optB88-vdW//rev-vdW-DF2 predicts that the reaction Hf(N(CH3)2)2N* → Hf(N(CH3)2)N* + N(CH3)2* on Hf/N-terminated HfN(100) (remark: this method puts whole depositions too far uphill; the program warned about an electronic state) has a ΔE_r (each adsorbed species calculated separately) of 1.04 eV.
DD-RSH-CAM gives interstitial Ti (Ti_i) in α-GaN (remark: a lower state may be missing; less sure for a partly filled d or f shell; this method missed its lab check) a charge-state transition level (+4/+3) referenced to the VBM of 0.82 eV, a charge-state transition level (+4/+3) under the CBM of 2.82 eV, a charge-state transition level (+3/+2) referenced to the VBM of 2.25 eV and a charge-state transition level (+3/+2) under the CBM of 1.39 eV.
r²SCAN gives an In atom (bonded to 6 O at 2.13 to 2.40 Å) in amorphous In-Ga-Zn-O (In:Ga:Zn = 1:1:2) (melt-quench model no. 2, without defects) (remark: such values missed their lab check, which had only other elements; a learned potential made the glass; the sign means little, as η is near 1) a nuclear quadrupole interaction constant C_Q(¹¹⁵In) of 191 MHz and an EFG asymmetry parameter η of 0.94.
ωB97M-V//r²SCAN+rVV10 predicts that NH3 on the diamond (100) (2×1) reconstructed surface with each dimer atom capped by one H (undissociated, 0.99 molecules/nm²) (remark: not checked against measurements) has an adsorption energy, defined as E(adsorbate/surface) − E(surface) − E(free adsorbate) of -0.15 eV.
HSE06-D3(BJ)//r²SCAN+rVV10 with a ωB97M-V cluster correction predicts that the reaction H(g) + Cl* → HCl(g) (abstraction by a radical) at a surface Ge atom on Cl-terminated Ge(111) (lateral cell area of 1.25 nm²) (remark: not checked against measurements) has a precursor-state adsorption energy before reaction (negative = bound) of 0.02 eV, a reaction energy with both reactants and products at infinite separation of -0.93 eV, a ΔE_rxn from the separated reactants to the adsorbed products, prior to desorption of -1.09 eV and a desorption energy of the gaseous product of 0.16 eV.
PBE0-D3(BJ)//ωB97X-D3(BJ) predicts that the gas-phase dissociative ionization e⁻ + TiCl3(OEt) → TiCl2(OEt)⁺ + Cl + 2 e⁻ (remark: not checked against measurements) has a thermodynamic energy threshold E_thr at 0 K of 12.00 eV.
DD-r²SCAN gives interstitial Zr (Zr_i) in Si-I (net magnetization 3 μB (q = +1), 2 μB (q = 0)) (remark: the spin is unsure; from an extrapolated curve; such barriers missed their lab check, and real ones can be far lower) a classical barrier for electron capture at charge state +1 (configuration-coordinate diagram) of 0.32 eV.
ωB97X-D3(BJ) predicts that gaseous CuEt (name: ethylcopper) has a Hirshfeld charge on Cu of 0.27 e and a Hirshfeld partial charge on the ethyl (Et) ligand of -0.27 e.
r²SCAN predicts that an O atom (bonded to 3 In and 1 Zn; 2.54 Å from the defect) at an O vacancy (charge 0; the missing O was bonded to 2 In and 2 Zn; nearest metals In at 1.7 Å, Zn at 1.9 Å, In at 2.1 Å, Zn at 2.1 Å and Ga at 3.4 Å) in amorphous InGaZnO4 of low density (5.24 g/cm³) (remark: such values missed their lab check; a learned potential made the glass) has a ¹⁷O C_Q of 2.31 MHz and an EFG asymmetry parameter η of 0.79.
ωB97M-V//ωB97X-D3(BJ) gives gaseous ZnCl2(C2H4) (name: dichloro(ethylene)zinc) (remark: not checked against measurements; DFT may falsely share the charge between the ion's pieces) an IE_ad (cation made up of loosely associated fragments) of 9.85 eV.
r²SCAN gives a near-interfacial O vacancy with incorporated hydrogen and fluorine in the all-amorphous SiO2/InGaZnO4 heterostructure (model no. 2) (in the amorphous InGaZnO4, 2.3 Å away from interface 1) (remark: one site in one model; shallow levels aren't counted) a stable charge state q for any E_F in the a-InGaZnO4 gap of 2 e.
r²SCAN-D4//ωB97X-D3(BJ) predicts that the gas-phase ion-pair formation e⁻ + TiCpBr3 → TiBr3⁻ + Cp⁺ + e⁻ (remark: not checked against measurements) has a thermodynamic energy threshold E_thr at 0 K of 9.39 eV.
HSE06 on r²SCAN+rVV10 geometries predicts that brookite TiO2 with 1 Hf for Ti in 16 formula units (stress-free, space group P1) (remark: not checked against measurements; the brookite cell's phonons weren't tested) has a theoretical bandgap energy of 3.9 eV.
r²SCAN-D4/SMD//B3LYP-D4 gives the H2O + SiH2(GeH3)2 reaction yielding SiH2(OH)(GeH3) + GeH4 in water (1 M in pure H2O, no dissociation, no explicit solvent waters) (remark: checked against only a few measurements) a Gibbs free energy of reaction at 25 °C of -55.2 kJ/mol.
r²SCAN molecular dynamics gives a PKA on the N sublattice of AlN (P63mc) (wurtzite phase, 117 eV PKA bonded to 4 Al, 192 atoms, T = 0 K, launched ~3° off [000-1] and 3° off the vector to a bonded neighbor, aimed to miss the Al atom 1.9 Å ahead by 0.1 Å, one MD run) a potential energy increase ΔU with respect to the ideal lattice after 2.25 fs of 29.81 eV, a potential energy increase ΔU with respect to the ideal lattice after 3.47 fs of 76.69 eV, a potential energy increase ΔU with respect to the ideal lattice after 5.23 fs of 33.24 eV, a potential energy increase ΔU with respect to the ideal lattice after 7.95 fs of 10.82 eV, a potential energy increase ΔU with respect to the ideal lattice after 11.56 fs of 35.50 eV and a potential energy increase ΔU with respect to the ideal lattice after 17.52 fs of 55.22 eV.
ωB97X-D3(BJ) gives gaseous MoCl4(NMe2)⁻ (triplet, anion of: tetrachloro(dimethylamido)molybdenum) a maximum Hirshfeld spin population on a single Cl atom of 0.09 and a Hirshfeld spin population on the dimethylamido ligand of 0.00.